DFT results

a-Si0.87Mg0.13O0.88N0.66 by r2SCAN+rVV10 (remark: a learned potential made the glass; this method failed its lab check; its conductivities tend to be low) => Allen-Feldman thermal conductivity (600 K) 1.39 W/(m K)
silicon zirconium tantalum oxide glass (Si0.39Zr0.31Ta0.3O2.15) by r2SCAN+rVV10 (remark: a learned potential made the glass; this method failed its lab check; its conductivities tend to be low) => Allen-Feldman thermal conductivity (600 K) 0.829 W/(m K)
(Sn0.7Si0.3)O2 glass by r2SCAN+rVV10 (remark: a learned potential made the glass; this method failed its lab check; its conductivities tend to be low) => Allen-Feldman thermal conductivity (100 K) 0.379 W/(m K), Allen-Feldman thermal conductivity (150 K) 0.494 W/(m K), Allen-Feldman thermal conductivity (200 K) 0.570 W/(m K), Allen-Feldman thermal conductivity (250 K) 0.622 W/(m K), Allen-Feldman thermal conductivity (400 K) 0.707 W/(m K), Allen-Feldman thermal conductivity (500 K) 0.734 W/(m K)
amorphous Ti29Te71 oxide by r2SCAN+rVV10 (remark: a learned potential made the glass; this method failed its lab check; its conductivities tend to be low) => Allen-Feldman thermal conductivity (600 K) 0.720 W/(m K)
niobium lanthanum oxide glass (Nb0.67La0.33O2.17) by r2SCAN+rVV10 (remark: a learned potential made the glass; this method failed its lab check; its conductivities tend to be low) => Allen-Feldman thermal conductivity (600 K) 0.830 W/(m K)
lanthanum silicon aluminum oxide glass (La0.59Si0.3Al0.11O1.65) by r2SCAN+rVV10 (remark: a learned potential made the glass; this method failed its lab check; its conductivities tend to be low) => Allen-Feldman thermal conductivity (100 K) 0.366 W/(m K), Allen-Feldman thermal conductivity (150 K) 0.479 W/(m K), Allen-Feldman thermal conductivity (200 K) 0.555 W/(m K), Allen-Feldman thermal conductivity (250 K) 0.606 W/(m K), Allen-Feldman thermal conductivity (400 K) 0.687 W/(m K), Allen-Feldman thermal conductivity (500 K) 0.713 W/(m K)
Ta-Zr-Si-O glass (cation ratio Ta:Zr:Si = 82:10:8) by r2SCAN+rVV10 (remark: a learned potential made the glass; this method failed its lab check; its conductivities tend to be low) => Allen-Feldman thermal conductivity (100 K) 0.349 W/(m K), Allen-Feldman thermal conductivity (150 K) 0.462 W/(m K), Allen-Feldman thermal conductivity (200 K) 0.542 W/(m K), Allen-Feldman thermal conductivity (250 K) 0.601 W/(m K), Allen-Feldman thermal conductivity (400 K) 0.705 W/(m K), Allen-Feldman thermal conductivity (500 K) 0.741 W/(m K)
amorphous Al63Si32B5 oxynitride with 33% N by r2SCAN+rVV10 (remark: a learned potential made the glass; this method failed its lab check; its conductivities tend to be low) => Allen-Feldman thermal conductivity (100 K) 0.509 W/(m K), Allen-Feldman thermal conductivity (150 K) 0.798 W/(m K), Allen-Feldman thermal conductivity (200 K) 1.02 W/(m K), Allen-Feldman thermal conductivity (250 K) 1.18 W/(m K), Allen-Feldman thermal conductivity (400 K) 1.45 W/(m K), Allen-Feldman thermal conductivity (500 K) 1.55 W/(m K)
amorphous Hf73Lu16Al11 oxynitride with 50% N by r2SCAN+rVV10 (remark: a learned potential made the glass; this method failed its lab check; its conductivities tend to be low) => Allen-Feldman thermal conductivity (600 K) 0.903 W/(m K)
silicon boron titanium oxide glass (Si0.5B0.31Ti0.19O1.845) by r2SCAN+rVV10 (remark: a learned potential made the glass; this method failed its lab check; its conductivities tend to be low) => Allen-Feldman thermal conductivity (600 K) 0.893 W/(m K)
SiC0.156N0.406 glass (2.445 g/cm3) by r2SCAN+rVV10 (remark: a learned potential made the glass; this method failed its lab check; its conductivities tend to be low) => Allen-Feldman thermal conductivity (600 K) 1.00 W/(m K)
amorphous Zn45In34Sn21 oxide by r2SCAN+rVV10 (remark: a learned potential made the glass; this method failed its lab check; its conductivities tend to be low) => Allen-Feldman thermal conductivity (100 K) 0.459 W/(m K), Allen-Feldman thermal conductivity (150 K) 0.599 W/(m K), Allen-Feldman thermal conductivity (200 K) 0.695 W/(m K), Allen-Feldman thermal conductivity (250 K) 0.760 W/(m K), Allen-Feldman thermal conductivity (400 K) 0.858 W/(m K), Allen-Feldman thermal conductivity (500 K) 0.887 W/(m K)
Te-Ge glass (46 at.% Ge, balance Te) by r2SCAN+rVV10 (remark: a learned potential made the glass; this method failed its lab check; its conductivities tend to be low) => Allen-Feldman thermal conductivity (100 K) 0.166 W/(m K), Allen-Feldman thermal conductivity (150 K) 0.174 W/(m K), Allen-Feldman thermal conductivity (200 K) 0.177 W/(m K), Allen-Feldman thermal conductivity (250 K) 0.179 W/(m K), Allen-Feldman thermal conductivity (400 K) 0.180 W/(m K), Allen-Feldman thermal conductivity (500 K) 0.181 W/(m K)
amorphous Si52B42C6 at 2.485 g/cm³ by r2SCAN+rVV10 (remark: a learned potential made the glass; this method failed its lab check; its conductivities tend to be low) => Allen-Feldman thermal conductivity (600 K) 0.907 W/(m K)
amorphous Al61Mg17P14Si8 oxide by r2SCAN+rVV10 (remark: a learned potential made the glass; this method failed its lab check; its conductivities tend to be low) => Allen-Feldman thermal conductivity (100 K) 0.513 W/(m K), Allen-Feldman thermal conductivity (150 K) 0.779 W/(m K), Allen-Feldman thermal conductivity (200 K) 0.975 W/(m K), Allen-Feldman thermal conductivity (250 K) 1.12 W/(m K), Allen-Feldman thermal conductivity (400 K) 1.35 W/(m K), Allen-Feldman thermal conductivity (500 K) 1.43 W/(m K)
aluminum lanthanum niobium oxide glass (Al0.61La0.27Nb0.12O1.62) by r2SCAN+rVV10 (remark: a learned potential made the glass; this method failed its lab check; its conductivities tend to be low) => Allen-Feldman thermal conductivity (600 K) 1.11 W/(m K)
amorphous Ge44In11Se26Te19 by r2SCAN+rVV10 (remark: a learned potential made the glass; this method failed its lab check; its conductivities tend to be low) => Allen-Feldman thermal conductivity (100 K) 0.177 W/(m K), Allen-Feldman thermal conductivity (150 K) 0.189 W/(m K), Allen-Feldman thermal conductivity (200 K) 0.194 W/(m K), Allen-Feldman thermal conductivity (250 K) 0.196 W/(m K), Allen-Feldman thermal conductivity (400 K) 0.199 W/(m K), Allen-Feldman thermal conductivity (500 K) 0.199 W/(m K)
tantalum lanthanum oxide glass (Ta0.63La0.37O2.13) by r2SCAN+rVV10 (remark: a learned potential made the glass; this method failed its lab check; its conductivities tend to be low) => Allen-Feldman thermal conductivity (100 K) 0.363 W/(m K), Allen-Feldman thermal conductivity (150 K) 0.482 W/(m K), Allen-Feldman thermal conductivity (200 K) 0.567 W/(m K), Allen-Feldman thermal conductivity (250 K) 0.628 W/(m K), Allen-Feldman thermal conductivity (400 K) 0.726 W/(m K), Allen-Feldman thermal conductivity (500 K) 0.757 W/(m K)
amorphous Sn65In28Ga7 oxide by r2SCAN+rVV10 (remark: a learned potential made the glass; this method failed its lab check; its conductivities tend to be low) => Allen-Feldman thermal conductivity (600 K) 0.932 W/(m K)
Se-Sb glass (18 at.% Sb, balance Se) by r2SCAN+rVV10 (remark: a learned potential made the glass; this method failed its lab check; its conductivities tend to be low) => Allen-Feldman thermal conductivity (600 K) 0.140 W/(m K)
Ta-Hf-Si-O glass (cation ratio Ta:Hf:Si = 80:13:7) by r2SCAN+rVV10 (remark: a learned potential made the glass; this method failed its lab check; its conductivities tend to be low) => Allen-Feldman thermal conductivity (600 K) 0.794 W/(m K)
Ge-S-Si glass (39 at.% S and 11 at.% Si, balance Ge) by r2SCAN+rVV10 (remark: a learned potential made the glass; this method failed its lab check; its conductivities tend to be low) => Allen-Feldman thermal conductivity (600 K) 0.265 W/(m K)
amorphous Ti58Ta42 oxide by r2SCAN+rVV10 (remark: a learned potential made the glass; this method failed its lab check; its conductivities tend to be low) => Allen-Feldman thermal conductivity (600 K) 1.05 W/(m K)
Si:H glass (24 at.% H, 2.240 g/cm3) by r2SCAN+rVV10 (remark: a learned potential made the glass; this method failed its lab check; its conductivities tend to be low) => Allen-Feldman thermal conductivity (600 K) 0.639 W/(m K)
Se-Sb-S glass (34 at.% Sb and 29 at.% S, balance Se) by r2SCAN+rVV10 (remark: a learned potential made the glass; this method failed its lab check; its conductivities tend to be low) => Allen-Feldman thermal conductivity (100 K) 0.153 W/(m K), Allen-Feldman thermal conductivity (150 K) 0.163 W/(m K), Allen-Feldman thermal conductivity (200 K) 0.168 W/(m K), Allen-Feldman thermal conductivity (250 K) 0.170 W/(m K), Allen-Feldman thermal conductivity (400 K) 0.173 W/(m K), Allen-Feldman thermal conductivity (500 K) 0.173 W/(m K)
SiN0.538 glass (2.403 g/cm3) by r2SCAN+rVV10 (remark: a learned potential made the glass; this method failed its lab check; its conductivities tend to be low) => Allen-Feldman thermal conductivity (100 K) 0.422 W/(m K), Allen-Feldman thermal conductivity (150 K) 0.606 W/(m K), Allen-Feldman thermal conductivity (200 K) 0.724 W/(m K), Allen-Feldman thermal conductivity (250 K) 0.800 W/(m K), Allen-Feldman thermal conductivity (400 K) 0.913 W/(m K), Allen-Feldman thermal conductivity (500 K) 0.946 W/(m K)
amorphous Si59Mg41 oxide by r2SCAN+rVV10 (remark: a learned potential made the glass; this method failed its lab check; its conductivities tend to be low) => Allen-Feldman thermal conductivity (100 K) 0.483 W/(m K), Allen-Feldman thermal conductivity (150 K) 0.697 W/(m K), Allen-Feldman thermal conductivity (200 K) 0.844 W/(m K), Allen-Feldman thermal conductivity (250 K) 0.946 W/(m K), Allen-Feldman thermal conductivity (400 K) 1.12 W/(m K), Allen-Feldman thermal conductivity (500 K) 1.18 W/(m K)
B0.263C0.5N0.237:H glass (24 at.% H, 3.118 g/cm3) by r2SCAN+rVV10 (remark: a learned potential made the glass; the glass is under strong stress; this method failed its lab check; its conductivities tend to be low) => Allen-Feldman thermal conductivity (100 K) 0.449 W/(m K), Allen-Feldman thermal conductivity (150 K) 0.870 W/(m K), Allen-Feldman thermal conductivity (200 K) 1.29 W/(m K), Allen-Feldman thermal conductivity (250 K) 1.67 W/(m K), Allen-Feldman thermal conductivity (400 K) 2.51 W/(m K), Allen-Feldman thermal conductivity (500 K) 2.85 W/(m K)
Te-Ge-Ga glass (25 at.% Ge and 22 at.% Ga, balance Te) by r2SCAN+rVV10 (remark: a learned potential made the glass; this method failed its lab check; its conductivities tend to be low) => Allen-Feldman thermal conductivity (600 K) 0.165 W/(m K)
silicon lanthanum titanium oxide glass (Si0.56La0.3Ti0.14O1.85) by r2SCAN+rVV10 (remark: a learned potential made the glass; this method failed its lab check; its conductivities tend to be low) => Allen-Feldman thermal conductivity (600 K) 0.820 W/(m K)
amorphous Ge38As19Se43 by r2SCAN+rVV10 (remark: a learned potential made the glass; this method failed its lab check; its conductivities tend to be low) => Allen-Feldman thermal conductivity (100 K) 0.163 W/(m K), Allen-Feldman thermal conductivity (150 K) 0.175 W/(m K), Allen-Feldman thermal conductivity (200 K) 0.180 W/(m K), Allen-Feldman thermal conductivity (250 K) 0.183 W/(m K), Allen-Feldman thermal conductivity (400 K) 0.186 W/(m K), Allen-Feldman thermal conductivity (500 K) 0.186 W/(m K)
hafnium silicon aluminum oxide glass (Hf0.59Si0.3Al0.11O1.945) by r2SCAN+rVV10 (remark: a learned potential made the glass; this method failed its lab check; its conductivities tend to be low) => Allen-Feldman thermal conductivity (600 K) 0.795 W/(m K)